When AuSnTe in P2_13 is calculated with r2SCAN+rVV10, the tin electric field gradient (V_zz) is 9.12 ×10²¹ V/m², the EFG asymmetry (Sn) is 0.00, the tellurium electric field gradient (V_zz) is -10.3 ×10²¹ V/m² and the EFG asymmetry (Te) is 0.00. We ran r2SCAN+rVV10 on Rb2NaTlBr6 in P2_1/c and found that its NN Tl–Br separation is 2.75 Å, its NN Na–Br separation is 2.89 Å and its NN Rb–Br separation is 3.40 Å. We ran r2SCAN+U on Lu2PuO6 in Immm and found that its E_hull is 63 meV/atom and its ρ is 10.6 g/cm³. When CrFe5Al6 in Cmmm is calculated with DFT (r2SCAN), the average Bader volume per Cr atom is 14.3 Å3, the average Bader volume per Fe atom is 16.4 Å3 and the average Bader volume per Al atom is 10.0 Å3. When HfZrFe in C2/m is calculated with DFT (r2SCAN), the worst-axis resistivity scaling figure of merit ρ_0 × λ is 34.6 ×10⁻¹⁶ Ω m². When MnFeSi in P3m1 is calculated with DFT (r2SCAN), the spontaneous magnetization is 0.36 T and the spin polarization of the density of states at the Fermi level is 99 %. We ran DFT (r2SCAN) on Na2CdRh2O6 in C2/m and found that its magnetization M is 0.18 μB/atom. We ran DFT (r2SCAN) on Na3ReF8 in I4/mmm and found that its Re-site μ_spin magnitude (incl. SOC) is 1.07 Bohr magnetons.